Computed values

Compound & System & Functional & Shortest bond from adsorbate C to surface Zr [Å] & Shortest bond from adsorbate C to surface O [Å] & Largest change in C-H bond length on adsorption [Å] \\
\hline
CH2 bound to hydroxylated monoclinic ZrO2(-111), areal density of bridging OH 4.5/nm² & coverage 0.75 per nm², intact & r2SCAN+rVV10 & 2.34 & 1.52 & 0.016 \\